DFT results

formula	system	method	remark	result
an O vacancy in amorphous In-Ga-Zn oxide (In:Ga:Zn = 3:1:2)	168-atom sample no. 1	HISS	a learned potential made the glass; not checked against measurements; corrected for the glass's own relaxation	activation energy for long-range migration out of the deepest trap site, charge +2 1.45 eV
O-site vacancy in 5:1 In:Zn amorphous oxide (cation atomic ratio)	174-atom sample no. 3	hybrid DFT (HSE06)	a learned potential made the glass; not checked against measurements; corrected for the glass's own relaxation	activation energy for long-range migration out of the deepest trap site, charge +2 1.41 eV
oxygen vacancy in amorphous indium–gallium–zinc oxide (In:Ga:Zn atomic ratio 1:3:6)	mean over samples	hybrid DFT (HSE06)	a learned potential made the glass; not checked against measurements	activation energy for long-range migration out of the deepest trap site, charge +2 1.53 eV
an O vacancy in amorphous InGaZnO4 of low density (5.53 g/cm³)	168-atom sample no. 2	DFT (r2SCAN)	a learned potential made the glass; not checked against measurements	activation energy for long-range migration out of the deepest trap site, charge +2 1.66 eV
O-site vacancy in 1:5 In:Ga amorphous oxide (cation atomic ratio)	180-atom sample no. 3	DFT (r2SCAN)	a learned potential made the glass; not checked against measurements; corrected for the glass's own relaxation	activation energy for long-range migration out of the deepest trap site, charge +2 1.59 eV
oxygen vacancy in amorphous indium–gallium–zinc oxide (In:Ga:Zn atomic ratio 2:1:2)	161-atom sample no. 2	HISS	a learned potential made the glass; not checked against measurements	activation energy for long-range migration out of the deepest trap site, charge +2 1.51 eV
H interstitial in amorphous In-Zn-O (In:Zn = 1:5)	150-atom sample no. 6	DFT (r2SCAN)	a learned potential made the glass; the activation energy is too high, to judge by measurements	activation energy for long-range migration out of the deepest trap site, charge +1 0.99 eV
an O vacancy in amorphous In-Ga-Zn oxide (In:Ga:Zn = 1:1:2)	162-atom sample no. 7	DFT (r2SCAN)	a learned potential made the glass; not checked against measurements; corrected for the glass's own relaxation	activation energy for long-range migration out of the deepest trap site, charge +2 1.38 eV